Relaxed structures from a DFT study of these cases:
- a Ga dangling bond (backed by three N) with added OH near the interface of SiO2 on the polar faces of GaN
- a Ga dangling bond (backed by three N) near the interface of SiO2 on the polar faces of GaN

They can include metastable forms and reference structures, such as a clean host or a free molecule. Learned potentials proposed many of the starting structures, and made any amorphous part.

A periodic cell (Ga79H6N75O74Si33, charge +2), relaxed in r2SCAN:
267
Lattice="11.4786 0 0 -0.4415 11.4701 0 0.483 -0.349 25.1699" pbc="T T T"
N 2.288 8.865 0.444
N 8.451 7.222 0.508
N 4.581 11.132 0.599
N 9.37 4.204 0.713
N 3.208 5.755 0.73
N 0.105 6.5 0.727
N 5.401 8.029 0.69
N 6.236 4.904 0.755
N 10.7 9.584 0.829
N 7.711 10.365 0.837
N 1.88 0.484 0.853
N 10.303 1.207 0.911
N 7.183 1.946 0.897
N 0.999 3.493 0.858
N 4.096 2.748 0.975
Ga 10.241 7.756 1.245
Ga 4.061 9.367 1.205
Ga 3.711 0.905 1.336
Ga 8.002 5.455 1.259
Ga 1.866 7.083 1.264
Ga 7.188 8.563 1.314
Ga 1.018 10.112 1.313
Ga 6.748 0.129 1.362
Ga 8.963 2.45 1.426
Ga 2.75 4.02 1.443
Ga 11.109 4.761 1.362
Ga 4.983 6.224 1.371
Ga 0.552 1.726 1.492
Ga 5.868 3.207 1.522
Ga 9.441 10.907 1.482
N 4.076 9.34 3.223
N 6.738 0.143 3.337
N 3.669 0.917 3.334
N 11.134 4.749 3.333
N 8.044 5.522 3.264
N 4.967 6.279 3.325
N 1.882 7.069 3.263
N 10.237 7.8 3.251
N 7.175 8.557 3.28
N 1.009 10.093 3.287
N 0.571 1.706 3.423
N 8.936 2.462 3.389
N 5.854 3.215 3.445
N 2.753 4.004 3.387
N 9.403 10.867 3.417
Ga 1.902 0.403 3.943
Ga 9.358 4.264 3.95
Ga 0.104 6.549 3.896
Ga 8.492 7.287 3.927
Ga 5.398 8.074 3.908
Ga 2.335 8.837 3.922
Ga 10.727 9.564 3.934
Ga 7.618 10.339 3.949
Ga 4.532 11.102 3.942
Ga 10.273 1.195 4
Ga 7.176 1.92 3.992
Ga 4.071 2.703 3.994
Ga 0.986 3.5 3.993
Ga 6.301 5.022 3.968
Ga 3.198 5.798 3.95
N 1.888 0.408 5.911
N 7.159 1.937 5.942
N 0.987 3.489 5.946
N 9.356 4.271 5.917
N 6.288 5.029 5.932
N 3.208 5.792 5.925
N 0.109 6.55 5.895
N 8.491 7.305 5.91
N 5.409 8.073 5.901
N 2.336 8.844 5.907
N 10.732 9.582 5.908
N 7.615 10.349 5.92
N 4.533 11.111 5.924
N 10.272 1.19 5.959
N 4.067 2.721 5.968
Ga 3.643 0.912 6.534
Ga 0.579 1.687 6.531
Ga 8.924 2.474 6.513
Ga 5.855 3.241 6.537
Ga 2.742 4.017 6.545
Ga 11.129 4.759 6.511
Ga 1.878 7.065 6.511
Ga 10.253 7.818 6.528
Ga 7.169 8.577 6.548
Ga 1.007 10.111 6.54
Ga 9.391 10.852 6.511
Ga 6.741 0.154 6.553
Ga 8.038 5.534 6.57
Ga 4.974 6.299 6.557
Ga 4.099 9.336 6.558
N 8.908 2.476 8.45
N 6.751 0.165 8.528
N 3.642 0.922 8.506
N 0.593 1.679 8.507
N 5.851 3.255 8.506
N 2.717 4.033 8.54
N 11.125 4.739 8.483
N 1.883 7.07 8.487
N 10.244 7.833 8.523
N 7.17 8.589 8.533
N 1.017 10.134 8.532
N 9.405 10.852 8.474
N 8.016 5.534 8.553
N 4.975 6.298 8.555
N 4.108 9.338 8.558
Ga 10.25 1.204 8.995
Ga 4.077 2.729 9.019
Ga 0.107 6.529 9.023
Ga 7.166 1.967 9.128
Ga 0.943 3.459 9.11
Ga 9.348 4.234 9.104
Ga 3.209 5.821 9.133
Ga 2.318 8.846 9.121
Ga 10.74 9.625 9.126
Ga 4.542 11.152 9.122
Ga 1.908 0.43 9.21
Ga 6.26 5.006 9.236
Ga 8.465 7.311 9.158
Ga 5.442 8.06 9.202
Ga 7.656 10.37 9.155
N 10.233 1.233 10.879
N 4.024 2.774 10.944
N 9.345 4.215 11.033
N 0.098 6.526 10.956
N 7.132 1.98 11.091
N 2.344 8.833 11.104
N 7.729 10.393 11.114
N 4.534 11.17 11.122
N 0.92 3.42 11.22
N 3.186 5.809 11.172
N 8.471 7.313 11.18
N 5.456 8.072 11.238
N 10.802 9.607 11.18
N 1.951 0.445 11.274
N 6.218 4.99 11.274
Ga 2.7 4.004 11.394
Ga 10.272 7.81 11.422
Ga 4.113 9.371 11.495
Ga 11.066 4.769 11.637
Ga 1.817 7.069 11.631
Ga 6.797 0.186 11.716
Ga 0.432 1.553 11.721
Ga 8.923 2.439 11.683
Ga 9.51 10.971 11.655
Ga 3.761 1.058 11.765
Ga 5.758 3.148 11.753
Ga 8.044 5.471 11.759
Ga 7.233 8.665 11.906
Ga 1.089 10.109 11.934
Ga 4.946 6.304 11.986
O 11.035 0.343 13.15
O 4.872 2.063 13.187
O 9.067 2.037 13.448
O 11.036 5.285 13.401
O 1.157 7.1 13.393
O 6.692 -0.052 13.472
O 8.365 5.227 13.501
H 0.523 6.295 13.582
O 7.313 8.977 13.693
O 1.542 9.878 13.661
O 4.785 6.362 13.799
H 1.777 7.318 14.13
Si 9.911 0.926 14.258
Si 9.71 5.313 14.357
Si 7.095 10.421 14.413
O 8.575 11.102 14.673
Si 4.92 2.453 14.799
O 3.056 8.02 14.843
O 6.079 3.605 14.881
O 3.669 10.566 14.937
Si 2.421 9.544 14.956
O 3.417 2.995 15.12
Si 3.929 6.65 15.14
O 2.745 5.504 15.25
O 9.745 6.697 15.223
O 9.866 4.076 15.345
O 10.686 1.581 15.509
O 5.298 1.24 15.776
O 0.901 3.561 15.778
O 6.181 10.361 15.76
Si 2.443 4.04 15.909
O 7.462 5.748 15.992
Si 4.761 11.104 16.02
Si 10.861 3.082 16.118
Si 6.821 4.245 16.198
O 1.582 9.587 16.308
Si 8.63 6.85 16.401
O 4.765 6.781 16.536
O 8.299 8.435 16.604
O 7.843 3.165 16.821
O 10.547 9.845 16.852
O 5.622 4.444 17.271
O 2.759 4.103 17.457
Si 0.533 9.585 17.526
Si 9.073 9.58 17.488
O 4.194 10.773 17.487
O 10.339 3.104 17.658
O 8.154 10.901 17.7
O 9.183 6.368 17.844
Si 5.298 5.923 17.858
Si 8.772 3.082 18.166
O 0.581 8.151 18.297
O 0.95 10.793 18.532
O 6.654 6.419 18.632
Si 2.792 4.834 18.893
O 4.102 5.8 18.928
Si 4.851 -0.246 19.039
Si 7.997 0.189 19.032
O 8.484 1.723 18.96
Si 8.175 5.927 19.049
O 9.425 9.109 19.002
O 6.41 0.116 19.137
O 8.343 4.314 19.137
O 1.484 5.758 19.108
O 4.012 1.117 19.299
Si 1.015 7.237 19.576
O 2.902 3.609 19.909
O 3.977 9.984 20.004
Si 1.192 -0.172 20.072
O 1.672 1.351 20.328
Si 3.142 2.066 20.298
O 2.283 7.949 20.273
O 8.621 6.604 20.435
Si 9.463 10.029 20.353
O 8.125 10.924 20.363
O 10.672 11.096 20.429
O 11.256 7.027 20.619
Si 2.84 9.309 20.954
O 1.621 10.367 21.058
Si 9.81 7.303 21.289
O 9.585 8.896 21.479
O 3.976 2.215 21.67
O 5.334 0.045 22.323
O 3.237 8.911 22.483
Si 4.837 1.487 22.808
O 9.667 6.714 22.818
O 5.735 8.96 23.404
O 4.905 4.455 23.531
O 1.093 7.662 23.525
O 6.058 2.236 23.581
O 9.755 2.23 23.637
O 8.36 4.428 23.649
O 11.07 4.577 23.557
O 2.317 5.053 23.57
O 1.115 1.205 23.738
O 6.973 6.564 23.655
O 7.784 -0.245 23.802
O 4.277 6.907 23.806
O 8.338 8.635 23.807
Si 2.271 8.708 23.787
Ga 5.598 10.701 23.757
O 9.914 10.658 23.826
Ga 0.75 5.906 23.925
Si 8.532 7.046 23.926
O 1.642 10.214 23.879
O 3.697 1.051 23.954
Ga 6.6 4.008 23.963
Ga 10.849 0.901 24.096
Si 9.786 3.772 24.052
Si 3.768 5.386 24.096
Si 5.734 7.56 24.082
Si 8.445 10.169 24.229
Si 2.309 0.294 24.256
H 7.634 1.573 25.039
H 1.495 3.098 25.003
H 11.128 9.354 24.981
H 4.653 2.431 25.128

A periodic cell (Ga79H6N75O74Si33, charge +1, net moment 1 μB), relaxed in HSE06:
267
Lattice="11.4786 0 0 -0.4415 11.4701 0 0.483 -0.349 25.1699" pbc="T T T"
N 2.307 8.859 0.448
N 8.46 7.217 0.517
N 4.595 11.125 0.618
N 9.383 4.197 0.711
N 3.224 5.744 0.727
N 0.121 6.493 0.73
N 5.412 8.022 0.7
N 6.248 4.892 0.755
N 10.712 9.576 0.836
N 1.892 0.472 0.857
N 10.313 1.201 0.916
N 7.196 1.937 0.909
N 1.01 3.481 0.86
N 7.721 10.363 0.86
N 4.11 2.733 0.975
Ga 4.074 9.359 1.223
Ga 8.013 5.445 1.265
Ga 1.883 7.074 1.269
Ga 10.255 7.748 1.257
Ga 7.198 8.557 1.328
Ga 1.032 10.1 1.318
Ga 6.759 0.125 1.39
Ga 3.72 0.894 1.357
Ga 8.976 2.445 1.438
Ga 2.764 4.007 1.441
Ga 11.123 4.752 1.367
Ga 4.998 6.213 1.375
Ga 0.564 1.715 1.499
Ga 5.878 3.198 1.529
Ga 9.456 10.902 1.496
N 4.088 9.329 3.228
N 3.677 0.902 3.34
N 11.144 4.736 3.329
N 8.056 5.508 3.26
N 4.982 6.268 3.32
N 1.896 7.058 3.258
N 10.249 7.787 3.251
N 7.186 8.547 3.284
N 1.021 10.081 3.285
N 6.749 0.132 3.353
N 0.581 1.69 3.423
N 8.949 2.45 3.394
N 5.865 3.203 3.444
N 2.765 3.99 3.377
N 9.416 10.858 3.422
Ga 3.213 5.783 3.947
Ga 0.118 6.535 3.901
Ga 8.503 7.272 3.931
Ga 5.41 8.061 3.919
Ga 2.346 8.827 3.928
Ga 10.741 9.553 3.94
Ga 1.909 0.389 3.959
Ga 10.286 1.183 4.017
Ga 7.188 1.912 4.005
Ga 4.081 2.691 3.999
Ga 0.997 3.485 3.993
Ga 9.371 4.252 3.957
Ga 6.312 5.009 3.975
Ga 7.633 10.326 3.963
Ga 4.541 11.09 3.957
N 1.892 0.391 5.918
N 7.17 1.925 5.946
N 0.995 3.471 5.93
N 9.366 4.255 5.914
N 6.299 5.012 5.928
N 3.224 5.774 5.902
N 0.124 6.532 5.886
N 8.499 7.286 5.9
N 5.419 8.059 5.899
N 2.346 8.835 5.9
N 10.744 9.569 5.9
N 7.63 10.333 5.924
N 4.541 11.097 5.928
N 10.283 1.175 5.969
N 4.075 2.703 5.956
Ga 3.648 0.902 6.546
Ga 8.935 2.461 6.526
Ga 5.856 3.225 6.546
Ga 2.748 4.002 6.545
Ga 11.143 4.737 6.516
Ga 1.903 7.047 6.501
Ga 10.263 7.803 6.518
Ga 9.408 10.832 6.528
Ga 6.752 0.138 6.556
Ga 0.592 1.68 6.554
Ga 8.048 5.517 6.577
Ga 4.981 6.28 6.562
Ga 7.181 8.558 6.554
Ga 4.108 9.32 6.565
Ga 1.013 10.092 6.558
N 1.922 7.051 8.45
N 6.759 0.145 8.519
N 3.639 0.908 8.504
N 0.605 1.675 8.52
N 8.916 2.462 8.459
N 5.843 3.236 8.501
N 2.718 4.016 8.495
N 11.136 4.718 8.47
N 4.985 6.276 8.539
N 10.252 7.813 8.484
N 7.186 8.566 8.527
N 1.016 10.103 8.547
N 9.426 10.825 8.484
N 8.026 5.514 8.551
N 4.119 9.321 8.556
Ga 10.264 1.185 8.998
Ga 4.051 2.731 9.049
Ga 0.136 6.525 8.956
Ga 7.162 1.952 9.119
Ga 9.364 4.224 9.11
Ga 2.328 8.814 9.121
Ga 7.667 10.35 9.149
Ga 4.544 11.142 9.111
Ga 1.906 0.407 9.215
Ga 0.977 3.464 9.167
Ga 6.262 4.988 9.23
Ga 3.219 5.767 9.157
Ga 8.494 7.292 9.165
Ga 5.456 8.031 9.194
Ga 10.741 9.569 9.169
N 0.173 6.535 10.841
N 10.232 1.202 10.878
N 3.988 2.769 10.935
N 7.123 1.962 11.073
N 9.351 4.217 11.059
N 3.217 5.77 11.116
N 2.358 8.808 11.116
N 7.736 10.377 11.1
N 4.526 11.156 11.097
N 0.899 3.441 11.2
N 8.494 7.28 11.154
N 5.476 8.056 11.222
N 10.788 9.519 11.22
N 1.93 0.416 11.292
N 6.212 4.966 11.262
Ga 4.133 9.353 11.463
Ga 11.095 4.833 11.571
Ga 1.865 7.01 11.585
Ga 10.31 7.667 11.57
Ga 6.794 0.165 11.69
Ga 3.751 1.059 11.725
Ga 0.43 1.583 11.689
Ga 8.917 2.42 11.654
Ga 5.719 3.122 11.713
Ga 8.019 5.461 11.749
Ga 9.524 10.931 11.655
Ga 2.715 3.982 11.795
Ga 7.262 8.636 11.871
Ga 1.074 10.066 11.933
Ga 4.919 6.282 11.963
O 10.68 6.047 13.075
O 10.963 0.331 13.161
O 4.882 2.041 13.189
H 2.766 3.889 13.32
O 8.957 1.997 13.416
O 1.343 6.425 13.356
O 6.196 11.273 13.422
O 8.265 5.335 13.533
O 7.425 8.931 13.661
O 1.435 9.666 13.668
O 4.761 6.429 13.787
H 1.342 7.032 14.116
Si 9.83 0.925 14.236
Si 9.648 5.567 14.287
Si 7.083 10.345 14.384
O 8.501 11.12 14.712
Si 4.965 2.384 14.8
O 6.064 3.598 14.881
O 2.957 7.933 14.924
O 3.586 10.497 14.947
O 10.177 4.232 14.979
Si 2.35 9.449 14.968
Si 3.925 6.632 15.152
O 3.514 2.84 15.342
O 9.668 6.807 15.316
O 2.882 5.397 15.365
O 10.589 1.659 15.456
O 5.419 1.13 15.692
O 0.993 3.459 15.708
O 6.126 10.206 15.696
Si 10.905 3.168 15.956
Si 2.513 3.943 15.969
O 7.398 5.808 16.006
Si 4.75 11.019 15.969
Si 6.779 4.291 16.168
O 1.516 9.595 16.32
O 4.792 6.81 16.54
Si 8.531 6.914 16.458
O 7.895 3.275 16.722
O 8.194 8.485 16.672
O 10.487 9.846 16.853
O 5.607 4.451 17.273
O 10.341 3.312 17.48
O 2.629 4.042 17.549
Si 0.471 9.585 17.53
Si 9.016 9.626 17.501
O 4.237 10.78 17.478
O 8.095 10.941 17.684
Si 5.267 5.931 17.855
O 9.115 6.424 17.878
Si 8.812 3.172 18.064
O 0.529 8.149 18.294
O 0.873 10.788 18.546
O 6.604 6.404 18.679
O 8.561 1.786 18.828
Si 2.744 4.837 18.934
O 4.052 5.802 18.899
Si 4.865 -0.198 19.016
Si 7.997 0.285 18.996
O 9.39 9.189 19.017
O 6.409 0.244 19.141
O 8.35 4.331 19.106
Si 8.132 5.938 19.076
O 1.455 5.78 19.188
O 3.984 1.141 19.267
Si 0.986 7.277 19.59
O 2.907 3.643 19.986
O 4.005 10.031 19.994
Si 1.18 -0.151 20.079
O 2.263 8.02 20.237
O 1.651 1.381 20.295
Si 3.131 2.079 20.293
O 8.137 11.052 20.338
Si 9.429 10.093 20.37
O 8.594 6.604 20.459
O 10.681 11.1 20.505
O 11.223 7.115 20.637
Si 2.859 9.352 20.937
O 1.664 10.432 21.051
Si 9.766 7.349 21.297
O 9.478 8.933 21.475
O 3.974 2.17 21.66
O 5.359 0.038 22.353
O 3.243 8.914 22.458
Si 4.84 1.475 22.812
O 9.652 6.752 22.822
O 5.729 8.961 23.425
O 4.934 4.494 23.509
O 1.135 7.648 23.527
O 9.792 2.239 23.629
O 6.042 2.25 23.579
O 11.064 4.604 23.556
O 2.339 5.043 23.574
O 1.126 1.18 23.748
O 8.37 4.422 23.652
O 6.976 6.568 23.666
O 7.793 -0.245 23.831
O 4.275 6.921 23.821
O 8.32 8.639 23.842
Si 2.306 8.697 23.784
Ga 5.61 10.7 23.792
O 9.913 10.653 23.849
Ga 0.777 5.899 23.936
Si 8.529 7.053 23.945
O 1.675 10.2 23.883
O 3.704 1.043 23.957
Ga 6.609 4.011 23.968
Ga 10.858 0.895 24.107
Si 9.799 3.776 24.056
Si 3.785 5.39 24.099
Si 5.739 7.561 24.099
Si 2.324 0.28 24.267
Si 8.449 10.169 24.261
H 1.504 3.079 25.008
H 11.138 9.349 24.991
H 7.649 1.554 25.054
H 4.671 2.401 25.131

A periodic cell (Ga79H6N75O74Si33, charge +2), relaxed in HSE06:
267
Lattice="11.4786 0 0 -0.4415 11.4701 0 0.483 -0.349 25.1699" pbc="T T T"
N 2.312 8.852 0.444
N 8.466 7.207 0.515
N 4.601 11.118 0.613
N 9.388 4.188 0.712
N 3.23 5.739 0.723
N 0.126 6.486 0.724
N 5.418 8.015 0.694
N 6.253 4.886 0.753
N 10.717 9.567 0.834
N 1.897 0.464 0.856
N 10.319 1.194 0.914
N 7.202 1.931 0.907
N 1.016 3.474 0.856
N 7.728 10.355 0.863
N 4.115 2.726 0.972
Ga 10.259 7.738 1.245
Ga 4.079 9.352 1.207
Ga 3.725 0.886 1.341
Ga 8.018 5.438 1.254
Ga 1.887 7.069 1.254
Ga 7.205 8.549 1.314
Ga 1.037 10.092 1.306
Ga 6.764 0.117 1.377
Ga 8.983 2.436 1.429
Ga 2.769 4.003 1.429
Ga 11.129 4.746 1.353
Ga 5.003 6.209 1.364
Ga 0.57 1.707 1.489
Ga 5.883 3.191 1.519
Ga 9.463 10.895 1.488
N 10.255 7.78 3.248
N 4.094 9.322 3.221
N 6.755 0.125 3.347
N 3.681 0.895 3.334
N 11.151 4.73 3.322
N 8.063 5.501 3.258
N 4.989 6.262 3.315
N 1.902 7.052 3.252
N 7.194 8.539 3.279
N 1.026 10.074 3.281
N 0.587 1.683 3.42
N 8.955 2.442 3.391
N 5.871 3.195 3.44
N 2.77 3.983 3.371
N 9.423 10.85 3.42
Ga 3.22 5.775 3.939
Ga 0.127 6.527 3.894
Ga 8.512 7.264 3.928
Ga 5.418 8.055 3.911
Ga 2.354 8.82 3.922
Ga 10.75 9.543 3.938
Ga 4.548 11.082 3.95
Ga 1.916 0.379 3.955
Ga 10.295 1.173 4.016
Ga 7.196 1.902 4
Ga 4.087 2.681 3.992
Ga 1.005 3.476 3.987
Ga 9.38 4.243 3.953
Ga 6.321 5 3.968
Ga 7.641 10.318 3.959
N 1.891 0.386 5.918
N 7.172 1.921 5.941
N 4.075 2.698 5.949
N 0.995 3.467 5.925
N 9.37 4.25 5.911
N 6.304 5.007 5.921
N 3.227 5.769 5.894
N 0.125 6.528 5.879
N 8.503 7.282 5.899
N 5.423 8.058 5.889
N 2.348 8.835 5.895
N 10.747 9.563 5.899
N 7.635 10.329 5.92
N 4.543 11.095 5.921
N 10.286 1.169 5.969
Ga 3.647 0.897 6.548
Ga 8.935 2.458 6.529
Ga 5.855 3.223 6.543
Ga 2.747 3.998 6.545
Ga 11.146 4.736 6.521
Ga 1.903 7.047 6.497
Ga 10.266 7.799 6.527
Ga 9.41 10.826 6.537
Ga 6.752 0.135 6.557
Ga 0.593 1.679 6.563
Ga 8.05 5.515 6.582
Ga 4.985 6.282 6.554
Ga 7.183 8.556 6.558
Ga 4.11 9.319 6.565
Ga 1.011 10.089 6.571
N 1.924 7.05 8.435
N 6.759 0.143 8.514
N 3.635 0.905 8.502
N 0.606 1.677 8.525
N 8.916 2.459 8.458
N 5.837 3.234 8.492
N 2.71 4.012 8.491
N 11.137 4.716 8.47
N 8.027 5.512 8.547
N 4.995 6.281 8.518
N 10.255 7.807 8.484
N 7.19 8.565 8.523
N 4.123 9.32 8.545
N 9.433 10.814 8.488
N 1.011 10.098 8.554
Ga 10.268 1.176 9.009
Ga 0.146 6.518 8.984
Ga 7.161 1.95 9.122
Ga 4.051 2.724 9.053
Ga 9.369 4.221 9.127
Ga 3.231 5.766 9.144
Ga 2.335 8.808 9.133
Ga 4.544 11.139 9.12
Ga 1.904 0.402 9.236
Ga 0.973 3.461 9.196
Ga 6.261 4.985 9.233
Ga 8.501 7.288 9.187
Ga 5.459 8.032 9.203
Ga 10.743 9.549 9.212
Ga 7.672 10.347 9.159
N 0.191 6.541 10.848
N 10.225 1.2 10.881
N 3.963 2.779 10.935
N 7.11 1.97 11.066
N 9.348 4.217 11.06
N 3.244 5.772 11.068
N 8.481 7.283 11.148
N 2.369 8.815 11.1
N 7.733 10.383 11.101
N 4.522 11.168 11.097
N 0.88 3.452 11.237
N 6.196 4.965 11.24
N 5.473 8.067 11.219
N 10.778 9.497 11.249
N 1.921 0.417 11.293
Ga 4.129 9.367 11.481
Ga 11.087 4.881 11.643
Ga 6.789 0.176 11.699
Ga 3.739 1.066 11.745
Ga 0.413 1.578 11.729
Ga 8.907 2.428 11.656
Ga 5.702 3.13 11.724
Ga 1.889 7.023 11.65
Ga 10.308 7.618 11.682
Ga 9.523 10.927 11.673
Ga 2.708 4.025 11.785
Ga 8.003 5.469 11.769
Ga 7.258 8.641 11.88
Ga 1.071 10.055 11.944
Ga 4.919 6.297 11.979
O 10.448 6.101 12.993
O 10.972 0.36 13.162
O 4.862 2.044 13.183
H 2.781 3.957 13.325
O 1.507 6.4 13.284
O 6.636 -0.183 13.425
O 8.93 1.984 13.404
O 8.098 5.283 13.556
O 7.417 8.948 13.662
O 1.48 9.686 13.661
O 4.785 6.445 13.793
H 1.728 6.915 14.066
Si 9.826 0.946 14.241
Si 9.515 5.586 14.244
Si 7.083 10.362 14.393
O 8.512 11.126 14.703
Si 4.925 2.398 14.805
O 6.011 3.615 14.886
O 10.132 4.257 14.893
O 3.023 7.97 14.965
Si 2.366 9.459 14.981
O 3.584 10.53 14.957
Si 3.965 6.654 15.175
O 3.453 2.848 15.3
O 9.574 6.818 15.281
O 10.589 1.708 15.433
O 2.934 5.418 15.412
O 5.393 1.157 15.703
O 0.961 3.551 15.669
O 6.128 10.24 15.703
Si 10.875 3.237 15.908
Si 2.491 3.972 15.971
O 7.362 5.802 16.041
Si 4.745 11.042 15.981
Si 6.744 4.286 16.179
O 1.505 9.61 16.313
Si 8.491 6.921 16.468
O 4.837 6.829 16.556
O 7.86 3.259 16.711
O 8.163 8.494 16.69
O 10.475 9.837 16.852
O 5.581 4.441 17.294
O 10.313 3.375 17.431
Si 0.462 9.586 17.525
Si 9.006 9.625 17.51
O 4.243 10.794 17.49
O 2.596 4.01 17.556
O 8.095 10.946 17.688
Si 5.264 5.931 17.871
O 9.1 6.438 17.88
Si 8.801 3.183 18.041
O 0.53 8.15 18.29
O 0.858 10.788 18.547
O 6.593 6.397 18.711
O 8.589 1.794 18.812
Si 2.727 4.829 18.929
O 4.026 5.805 18.887
Si 4.878 -0.186 19.026
Si 8.007 0.3 18.996
O 9.389 9.192 19.026
O 6.418 0.269 19.149
O 8.338 4.33 19.094
Si 8.127 5.937 19.08
O 1.441 5.776 19.189
O 3.987 1.145 19.286
Si 0.988 7.279 19.583
O 2.904 3.648 19.994
O 4.023 10.034 19.999
Si 1.179 -0.152 20.08
O 2.268 8.02 20.231
O 1.646 1.382 20.301
Si 3.123 2.083 20.298
O 8.145 11.069 20.342
Si 9.427 10.097 20.376
O 8.602 6.591 20.467
O 10.688 11.091 20.531
O 11.23 7.133 20.642
Si 2.867 9.353 20.923
O 1.677 10.437 21.047
Si 9.77 7.353 21.291
O 9.46 8.933 21.483
O 3.958 2.175 21.677
O 5.373 0.046 22.339
O 3.247 8.916 22.452
Si 4.84 1.475 22.807
O 9.668 6.751 22.823
O 5.733 8.956 23.422
O 4.941 4.49 23.507
O 1.137 7.641 23.528
O 6.041 2.246 23.588
O 9.783 2.226 23.64
O 11.075 4.585 23.56
O 2.341 5.033 23.578
O 8.379 4.423 23.658
O 6.98 6.557 23.662
O 7.801 -0.25 23.84
O 1.133 1.181 23.756
O 4.278 6.917 23.818
Si 2.308 8.693 23.767
Ga 5.619 10.697 23.769
Ga 0.778 5.893 23.916
Si 8.536 7.04 23.935
O 8.316 8.626 23.855
O 1.666 10.191 23.888
O 9.923 10.639 23.857
O 3.717 1.02 23.962
Ga 6.616 4.006 23.953
Ga 10.864 0.885 24.092
Si 9.804 3.766 24.051
Si 3.789 5.385 24.089
Si 5.745 7.554 24.087
Si 2.329 0.27 24.26
Si 8.455 10.158 24.258
H 1.51 3.071 25.004
H 11.144 9.339 24.988
H 7.658 1.547 25.052
H 4.682 2.396 25.127
